Calculated properties

| compound | symmetry | system | method | remark | result |
|---|---|---|---|---|---|
| β-Si3N4(0001) precovered with 6.0 F nm⁻² and 6.0 NH nm⁻², with a further 1.3 HF nm⁻² adsorbed | - | 1.50 nm² cell | r²SCAN+rVV10 | a rebuilt layer, which a real surface needn't reach | mean Bader charge on the unmodified surface, lifted N bonded to 1 added H -2.01 e; ⟨q_Bader⟩ after modification, lifted surface N bonded to 1 added H -1.61 e; initial mean length of the N–Si back bonds that survive modification, for surface N that ends up lifted and bonded to 1 added H 1.693 Å; ⟨d(N–Si)⟩ after modification (unbroken back bonds, lifted surface N bound to 1 added H) 1.669 Å |
| alpha-SnO | P4/nmm | Cu on Sn's site | DD-RSH-CAM | a further charge may be stable; this method missed its lab check | only stable charge state 0.00 e |
| Hf0.5Zr0.5O2 with the tetragonal P42/nmc structure | - | clamped to the polar phase's (001) plane at 0% biaxial strain, in its own lowest orientation, one quasi-random Hf16Zr16O64 cell | DFT (r2SCAN) | the same calculation in r2SCAN+rVV10 missed its lab check | average clamped static dielectric constant 82.6; strain-clamped static relative permittivity normal to the film, fourfold axis perpendicular to the film normal 117.8; lowest principal low-frequency permittivity at constant strain, electronic plus ionic 17.3; middle eigenvalue of the static dielectric tensor at fixed strain 111.7; largest eigenvalue of the static dielectric tensor at fixed strain 118.7 |
| Si adatom on TiSi2(011) (C54 structure, Si termination) | - | top atoms shifted to the lowest form found in the cut's own cell, with a the shortest axis and c the longest | RPBE | the same calculation in r2SCAN missed its lab check on pure metals' adatoms; its lowest form is Si vacancy plus 2 × Si adatom; a lower path may exist; this form of the face wouldn't be stable in equilibrium | activation energy for migration along [-100] 0.88 eV; ΔE_mig (∥ [-100], relative to lowest metastable state on path) 0.66 eV; migration barrier across [-100] 1.03 eV; migration barrier across [-100] relative to the lowest metastable state on the path 0.81 eV |
| monoclinic hafnium(IV) oxide | - | hafnium vacancy defect (VHf), charge +1, spin 1/2, about C1 symmetry, nucleus: Hf with 7 O at 2.02 to 2.24 Å, 4.22 Å from the atom with the most spin | hybrid DFT (HSE06) | a lower, rearranged state exists; the state is in doubt; the isotropic part lacks core polarization | ¹⁷⁷Hf Fermi contact hyperfine interaction 32.2 MHz; axial hyperfine constant b of hafnium-177 with A∥ = a + 2b 4.87 MHz |
| N2O* → N2* + O* on Ru(0001) | - | - | harmonic transition-state theory on RPBE//rev-vdW-DF2 | - | log10(k_1/s⁻¹), forward step, T = 200 °C 11.7; log10(k_1/s⁻¹), forward step, T = 300 °C 11.9; log10(k_1/s⁻¹), forward step, T = 400 °C 12.0; log10(k_rev/s⁻¹) at 300 °C, per site at unit coverages -15.5; common logarithm of the reaction probability per molecule striking the surface from the gas at 300 °C -3.0 |
| Co + Ir system (two neutral atoms in free space) | - | lowest electronic state found, relative to the separate atoms | scalar-relativistic LDA | not checked against measurements | two-body interaction energy at 0.35 Å separation 7406.9 eV; two-body interaction energy at 0.4 Å separation 5000.9 eV; two-body interaction energy at 0.45 Å separation 3495.2 eV; two-body interaction energy at 0.5 Å separation 2509.4 eV; two-body interaction energy at 0.6 Å separation 1339.9 eV; two-body interaction energy at 0.7 Å separation 723.2 eV |
| elementary step CHNH2* + * → CHNH* + H* on NiSi2(111) with Si termination | - | - | harmonic transition-state theory on RPBE//rev-vdW-DF2 | - | log10(k_1/s⁻¹), forward step, T = 200 °C 6.7; log10(k_1/s⁻¹), forward step, T = 300 °C 7.8; log10(k_1/s⁻¹), forward step, T = 400 °C 8.5; log10(k_rev/s⁻¹) at 300 °C, per site at unit coverages 8.2 |
| SiClF3* on Ni/Si-terminated NiSi(111) | - | - | rev-vdW-DF2 | - | r(F–Si) within the adsorbate 1.58 Å; r(Si–Cl) within the adsorbate 2.02 Å |
| AlN(0001), with NH2 on three in four of the top Al atoms and NH3 on the rest, carrying the product of Ru(tmm)(CO)3 → Ru(tmm)(CO)2* + CO | - | reaction Ru(tmm)(CO)2* + H2 → Ru(tmm)(CO)2(H2) (which leaves the surface), 1.00 nm² cell, gas at 10 Pa | transition-state theory on optB88-vdW//r²SCAN+rVV10 | not checked against measurements; the polar slab has an unscreened field; the precursor's own reaction is doubtful | Arrhenius activation energy of the surface reaction starting from the adsorbed state at 250 °C 0.79 eV; common logarithm of the forward reaction rate coefficient (per second, from the adsorbed state) at 250 °C 4.3; log k_b (base 10, backward reaction, s⁻¹) at 250 °C 7.7; log10 of the desorption rate constant of the gaseous product in s⁻¹ at 250 °C 12.6; log10 of the reaction probability per surface collision at 250 °C -7.7 |
| V_O in a-In-Ga-Zn-O (In:Ga:Zn = 5:1:6) | - | 162-atom sample no. 2, Fermi level at the conduction band minimum, against ½O2 | HISS | a learned potential made the glass; not checked against measurements; corrected for the glass's own relaxation | E_f + E_m (lowest formation energy, long-range migration barrier), q = +2 4.06 eV |
| single potassium adatom on suspended monolayer ZrS2 (1T polytype) without defects | - | - | rev-vdW-DF2 on r²SCAN+rVV10 geometries | the same calculation in r2SCAN+rVV10 missed its lab check | binding strength at the deepest site, measured from the isolated atom (positive if bound) 2.83 eV |